gas-phase reaction MoO2Br2 + HOSiH2OSiH2OH → MoO2(OSiH2OSiH2OH)Br + HBr, second reactant: a molecular model of a pair of neighbouring silanols; surface modeled: silica by ωB97X-D3(BJ) (remark: another of the model's groups binds in the highest saddle, which may lie too low) → activation entropy at 298 K and 1 bar (from separated reactants, singlet path) -212.1 J/(mol K), zero-point contribution to the activation enthalpy (from separated reactants, singlet path) -8.0 kJ/mol
Si(100)-(2×1), with one H on each dimer atom, then modified (H replaced by Cl: 0.8 per nm²), recoil ejection of SiCl from the surface, kick along the outward normal to the group SiCl as a whole, which has 3 Si-Si bonds to the surface and whose Si lies 1.94 Å below the highest atom, 1.18 nm² cell at 0 K, one trajectory after a recoil of 9.692 eV by r2SCAN molecular dynamics → force pulling the SiCl back (at 9.64 fs) 3.42 eV/Å, force pulling the SiCl back (at 20.01 fs) 4.57 eV/Å, force pulling the SiCl back (at 33.35 fs) 3.73 eV/Å, force pulling the SiCl back (at 48.57 fs) 2.20 eV/Å, force pulling the SiCl back (at 66.17 fs) 1.55 eV/Å, force pulling the SiCl back (at 88.17 fs) 1.29 eV/Å
monolayer HfS2 on a polar monolayer of CuInP2S6, √3×√3 on 1×1 cells, rotated by 30°, the polar layer strained to fit, the polar layer's dipole away from HfS2, which lies on its side without the Cu by r2SCAN+rVV10 (remark: not checked against measurements) → calculated band gap 1.55 eV
Si–N bond cleavage by HF together with H₃O⁺ in the silicon nitride cluster model Si(OH)₃-NHSiH₃ in aqueous solution, reactants plus 3 explicit H2O, preformed etchant complex conc. 1 M, associative mechanism by ωB97M-V/C-PCM//B3LYP-D4 (remark: this method missed its lab check; the change with temperature is unreliable; ωB97M-V's Si-N barriers are far below those from measured etch rates) → log10 of the Eyring rate per bond in s⁻¹ (80 °C, 1 mol/L of preassociated etchant) 8.1
amorphous phase of In-Ga-Zn-O with 1:4:1 cation stoichiometry, Ga atom (bonded to 4 O at 1.86 to 1.90 Å) (the lower in coupling of 2 such), non-defective cell, melt-quench realization 1 by HSE06 on r2SCAN geometries (remark: such values missed their lab check; a learned potential made the glass) → quadrupole coupling C_Q of ⁷¹Ga -9.7 MHz
beta-Ga2O3 (C2/m), Si on Ga's site next to interstitial O, charge 0, spin 1/2, on the Ga site with 4 O at a mean 1.84 Å, about C1 symmetry by hybrid DFT (HSE06) (remark: this charge is never the stable one) → net spin on all the Ga atoms -0.02 electrons, net spin on all the O atoms 1.03 electrons, net spin on all the Si atoms -0.01 electrons
monoclinic HfO₂ (P2₁/c, #14), hydrogen–hydrogen defect pair (Hᵢ–Hᵢ), overall spin moment 1 μB when the defect charge is -1, 0 μB when it is -2, metastable arrangement when it is -1 by DFT (r2SCAN) (remark: one charge is never the lowest (negative U); it has rearranged away from the named sites; the pair isn't bound at some charges; such energies were too low in their lab check) → vertical emission energy if radiative (electron capture at charge -1) 0.57 eV, vertical photoionization energy (electron release from charge -2) 3.74 eV
amorphous Al₂O₃ surface with an OH density of 7.2 nm⁻², reaction [C4H10O3P]* + Ru(tmm)(CO)3 → [C4H10O3P]Ru(tmm)(CO)2* + CO (Ru(tmm)(CO)3 = tricarbonyl(trimethylenemethane)ruthenium) at a full inhibitor layer of butylphosphonic acid (bound by BuPO3H2 + OH* → PC4H10O3* + H2O; 5.4 per nm²), less one molecule per cell,, 1.11 nm² periodic slab, gas held at 10 Pa by transition-state theory on rev-vdW-DF2//r2SCAN+rVV10 (remark: not checked against measurements; one patch of a glass that a learned potential made; the reference layer relaxed to a lower form; the slab has a lower form; with estimated vibrations) → log10 of the net rate per site in s⁻¹, ignoring competing reactions (150 °C) -16.1, log10 of the net rate per site in s⁻¹, ignoring competing reactions (250 °C) -13.3, log10 of the net rate per site in s⁻¹, ignoring competing reactions (350 °C) -11.4
substrate-free Hf₀.₅Zr₀.₅O₂ film 6 cation layers thick, cut parallel to the (101) plane of the tetragonal P42/nmc crystal, indexed on a 3.6 × 3.6 × 5.2 Å cell, Hf and Zr in alternate planes, bare, doped with 1 Sr for Hf and 1 O vacancy per 45 Å² cell, dopants in the outermost cation layer by PBEsol on r2SCAN+rVV10 geometries (remark: the same calculation in r2SCAN+rVV10 missed its lab check; the doped film is only metastable; the doped film is only metastable with the dopants in the middle) → segregation energy from the film's middle (negative if favorable) -3.005 eV per Sr
ferroelectric LiNbO₃ (R3c, #161), chromium at an interstitial site by r2SCAN with HSE06 band edges (remark: a lower state may be missing; an unsure finite-size correction; the guest may have taken a host atom's site; such peaks were too low in GaN) → emission peak if radiative (electron capture at charge +4) 2.21 eV
Mg and Zr co-doped wurtzite Al₀.₇₅Sc₀.₂₅N (2.08% and 2.08% of cation sites, respectively), cell and ions relaxed to zero stress, single Al₃₄Sc₁₂ZrMgN₄₈ SQS cell by r2SCAN+rVV10 → mean Born effective charge of Zr (perpendicular to c) 4.01 e, mean Born effective charge of Zr (along c) 4.37 e, mean Born effective charge of N (perpendicular to c) -2.72 e, mean Born effective charge of N (along c) -2.88 e
the reaction SiN(CH3)2* → N(CH3)2* + Si* on Ru/Si-terminated CsCl-type RuSi(110) by RPBE//rev-vdW-DF2 (remark: not checked against measurements) → reaction energy (each species adsorbed separately) 1.55 eV
monoclinic InGaZnO₄ (P2/m, #10), vanadium substituting for gallium, Ga and Zn ordered in rows, charge +1, spin 1/2, about Cs symmetry, nucleus: V with 5 O at 1.71 to 2.12 Å, part of the defect and with the most spin by hybrid DFT (HSE06) → net spin on the atom (in its Voronoi cell) 0.970 electrons, net s spin on the atom (in its PAW sphere) 0.007 electrons, net p spin on the atom (in its PAW sphere) 0.005 electrons, net d spin on the atom (in its PAW sphere) 0.958 electrons
β-Si₃N₄, interstitial silicon, spin-polarized, total moment 1 μB at charge state -1 and 0 μB at charge state -2 by HISS (remark: such barriers missed their lab check, and real ones can be far lower) → classical capture barrier from the configuration-coordinate curves (electron capture at charge -1) 0.13 eV
elementary step Ru(C₆H₆)* + * → Ru* + C₆H₆* on Ru(0001) by optB88-vdW//rev-vdW-DF2 (remark: this method puts whole depositions too far uphill) → reaction energy (each species adsorbed separately) -0.25 eV
orthorhombic TiSi₂ (Fddd, #70), C54 crystal, b axis shortest and c longest, stretched parallel to [110], all but the axial stress relaxed by DFT (r2SCAN) (remark: this method missed its lab check) → ideal tensile strength (first peak of the true stress) 23.0 GPa, ratio of the ideal strength to the Young's modulus 0.078
CH₃CH₂NHCH₃* dissociation to CH₃CHNHCH₃* + H* on the NiSi(111) surface exposing both Ni and Si by rev-vdW-DF2 (remark: not checked against measurements) → reaction energy (each species adsorbed separately) -0.34 eV
hydrogenated amorphous silicon carbide (SiC:H) with 42% H (modelled as Si40C44H60), reaction Si-Si + NH3 → Si-NH2 + H-Si of one molecule with one Si-Si bond, lowest found in a search over such bonds by r2SCAN on r2SCAN+rVV10 geometries (remark: barely checked against measurements; the glass is a bond-switching model; probably about 0.2 eV too low, to judge by coupled cluster on molecules) → transition-state energy (relative to the free gas and the empty glass) 1.69 eV
single gas-phase pair of neutral Mg and Si atoms, projectile: Si, target: Mg at rest, energy: lab frame, scattering: classical, potential: repulsive part, state: lowest found by scalar-relativistic r2SCAN (remark: not checked against measurements) → nuclear stopping cross section (at 216 eV) 272 eV Å², nuclear stopping cross section (at 647 eV) 442 eV Å², nuclear stopping cross section (at 2156 eV) 647 eV Å², nuclear stopping cross section (at 6467 eV) 764 eV Å²
bcc Mo(111) roughened by a half-monolayer strip of its own atoms between two straight steps, steps about 11.6 Å apart, 103 Å² surface cell by r2SCAN + Boltzmann transport (remark: this method missed its lab check) → diffuseness 1 - p of electron scattering (share of drift momentum lost, 0 if specular) 0.841, added resistivity times thickness per surface of a thick film (averaged over current directions) 9.71 μΩ cm nm, added resistivity times thickness per surface of a thick film (current along [10-1], parallel to the steps) 9.75 μΩ cm nm, added resistivity times thickness per surface of a thick film (current along [1-21], across the steps) 9.67 μΩ cm nm
Si–N bond cleavage in Si(OH)₃-NHBH₂ (a cluster model of SiBN) by H₃PO₄ in aqueous solution, 3 additional explicit water molecules, 1 M etchant, associative pathway, not the lowest path found by ωB97M-V/C-PCM//B3LYP-D4 (remark: this method missed its lab check; ωB97M-V's Si-N barriers are far below those from measured etch rates) → Gibbs energy barrier at 25 °C (largest rise from the reactants or any minimum reached first) 110.8 kJ/mol
4H-SiC, carbon vacancy, 4H polytype, charge +1, spin 1/2, on the quasi-cubic site of C, about Cs symmetry, nucleus: Si with 4 C at 1.88 to 1.89 Å, 5.1 Å from the atom with the most spin by r2SCAN on HSE06 geometries (remark: the isotropic part lacks core polarization) → isotropic ²⁹Si hyperfine coupling a -16.0 MHz, axial ²⁹Si hyperfine coupling b (A∥ = a + 2b) -1.02 MHz
*CHC + *O → *C2 + *OH on Pt(111) by rev-vdW-DF2 → C-H distance in the transition state (breaking bond) 1.33 Å, H-O distance in the transition state (forming bond) 1.27 Å, magnitude of the transition state's imaginary frequency (rigid slab) 1265 cm-1, net Bader charge on the adsorbate in the transition state -0.87 e, zero-point correction to the forward barrier -0.13 eV
pristine W(110), reaction HfCp2Cl2 → C10H9Cl2Hf* + H* (by C-H scission; HfCp2Cl2 = dichlorobis(cyclopentadienyl)hafnium) at a full inhibitor layer of acetylacetone (enol) (bound by Hacac → C5H7O2* + ½ H2; 2.7 per nm²), 1.48 nm² periodic slab, gas held at 10 Pa by transition-state theory on optB88-vdW//r2SCAN+rVV10 (remark: not checked against measurements; assumes that the H is carried off; with estimated vibrations) → log10 of the net rate per site in s⁻¹, ignoring competing reactions (150 °C) -28.5, log10 of the net rate per site in s⁻¹, ignoring competing reactions (250 °C) -23.4, log10 of the net rate per site in s⁻¹, ignoring competing reactions (350 °C) -19.9